Simulation summary

With r2SCAN with HSE06 band edges + a polaron self-interaction correction, we obtain for a substitutional potassium impurity at the aluminum site in ordered Ga0.25Al0.75P [P-43m, cubic] (chemically ordered alloy) (remark: a charge may not be stable; such peaks were too low in GaN) an emission peak energy for radiative electron capture in charge state -1 of 0.48 eV.

Calculations on gaseous GeMe3(tBu) (name: (tert-butyl)trimethylgermane) with binary-encounter-Bethe (BEB) theory on Hartree-Fock orbitals with an ωB97M-V threshold (remark: this method missed its lab check) yield a peak total electron-impact ionisation cross-section of 22.9 Å².

With binary-encounter-Bethe (BEB) theory on Hartree-Fock orbitals with an ωB97M-V threshold, we obtain for gaseous NbO(OMe) (name: methoxooxoniobium) (remark: not checked against measurements) a total ionization cross section at an incident electron energy of 8 eV of 0.0906 Å², a total ionization cross section at an incident electron energy of 10 eV of 0.592 Å² and a total ionization cross section at an incident electron energy of 12 eV of 1.04 Å².

With harmonic transition-state theory on rev-vdW-DF2, we obtain for the decomposition of chemisorbed or physisorbed SiCl3 to surface-bound SiCl2 and Cl on Si/Ti-terminated Ti5Si3(0001) (remark: this method missed its lab check on barriers; the program warned about an electronic state; the barrier may be too low, as DFT didn't follow the whole path) a log10 of the forward rate constant in s⁻¹ at 200 °C of 6.3, a log10 of the forward rate constant in s⁻¹ at 300 °C of 7.5, a log10 of the forward rate constant in s⁻¹ at 400 °C of 8.3 and a log10 of the reverse rate coefficient in s⁻¹ per surface site at 300 °C, for unit coverages of the reacting species of -5.4.

With r2SCAN+rVV10, we obtain for a C atom (in C2H3O2; bonded to 3 H and C) of reacted acetic acid (split into C2H3O2 (on Al) and H (on O)) on bare α-Al2O3(1-102) (coverage 0.82 per nm²) (remark: other products may be lower) a bonded C–H distance of 1.09 Å, a carbon–carbon bond length of 1.49 Å and a vertical distance above the highest heavy atom of the adsorbate-free surface of 3.2 Å.

With LAK on r2SCAN geometries, we obtain for GaSb (F-43m) at a substitutional C doping level of 2.7×10²⁰ cm⁻³ (Sb-site dopant fraction x = 1.56%) (without spin-orbit coupling, r2SCAN+rVV10 cell size and shape kept as before doping, periodically spaced neutral dopants) (remark: not checked against measurements) a number of free holes contributed by each dopant atom of 1.

Calculations on La-doped ferroelectric orthorhombic HfO2 (Pca2_1, 12.5% of cation sites) with charge-compensating vacancies on 3.12% of the O sites and the dopants successively filling adjacent cation planes perpendicular to the a axis (σ = 0, Hf28La4O62 supercell) with HSE06 on r2SCAN+rVV10 geometries (remark: not checked against measurements) yield a theoretical band gap (counting any defect levels) of 5.3 eV.

With ωB97M-V/SMD//B3LYP-D4, we obtain for Si–N bond cleavage by aqueous OH⁻ in the silicon nitride cluster model Si(OH)3-NHSiH3 (without additional explicit water molecules, etchant 1 mol L⁻¹, associative route) (remark: this method missed its lab check; with so few waters the separated reactants lie too high, so the etchant seems too reactive) a G(reactant complex) − G(separated reactants) at 25 °C of -50.9 kJ mol⁻¹, a ΔG of TS1 for Si-O bond formation at 25 °C with respect to the separate reactants of 4.0 kJ mol⁻¹, a ΔG(INT) vs. separated reactants (adduct, 25 °C) of -36.7 kJ mol⁻¹, a Gibbs free energy ΔG at 25 °C of the second transition state, in which the Si–N bond breaks and H is transferred, referenced to infinitely separated reactants of 19.3 kJ mol⁻¹ and a ΔG of the product complex vs. separated reactants (25 °C) of -61.1 kJ mol⁻¹.

With DLPNO-CCSD(T)/CBS//B3LYP-D4 plus ωB97M-V/SMD solvation, we obtain for the aqueous reaction HF + Si(OH)3(OSiF(OH)2) → SiF(OH)3 + SiF(OH)3 (undissociated molecules at 1 mol/L in pure water, no explicit solvent) (remark: checked against only a few measurements; the continuum hydrates HF too weakly) a Gibbs free energy of reaction at 25 °C of -31.2 kJ mol⁻¹.

With HSE06 hybrid DFT, we obtain for vanadium (V, which isn't a vacancy) on Ti's site in tetragonal SrTiO3 [I4/mcm] (charge -1, spin 1, about C1 symmetry, nucleus: O with 1 Ti at 1.92 Å, 1 V at 1.97 Å and 3 Sr at 2.66 to 2.84 Å, 1.97 Å from the atom with the most spin) (remark: some of the distortion may be the host's own) a ¹⁷O HFC principal value Aii (lowest in magnitude) of 0.63 MHz, an oxygen-17 hyperfine interaction tensor eigenvalue with the middle absolute value of 4.08 MHz, a principal component of A(¹⁷O) with the largest absolute value of 5.94 MHz and a core-polarisation term of the isotropic ¹⁷O HFCC of -0.64 MHz.

Calculations on the recoil ejection of SiCl2 from the surface of clean Si(100)-p(2×2) buckled-dimer surface after addition of 8.5 Cl atoms per nm² (6.226 eV center-of-mass recoil of SiCl2 along the outward normal, with its Si atom 3.57 Å below the highest atom and 2 Si-Si bonds to the substrate, cell area 1.18 nm², T = 0 K, one trajectory) with r2SCAN molecular dynamics yield a restoring force on the SiCl2 group at t = 15.65 fs of 2.99 eV/Å, a restoring force on the SiCl2 group at t = 32.38 fs of 3.58 eV/Å, a restoring force on the SiCl2 group at t = 56.02 fs of 3.48 eV/Å, a restoring force on the SiCl2 group at t = 91.79 fs of 2.85 eV/Å, a restoring force on the SiCl2 group at t = 203.08 fs of -0.04 eV/Å and a restoring force on the SiCl2 group at t = 310.4 fs of -0.16 eV/Å.

With DD-RSH-CAM, we obtain for a substitutional niobium impurity at the aluminum site in CuAu-I Ga0.5Al0.5As (chemically ordered alloy) (remark: less sure for a partly filled d or f shell; a charge may not be stable) a (2+/+) CTL above the VBM of 0.04 eV and a (2+/+) CTL below the CBM of 1.97 eV.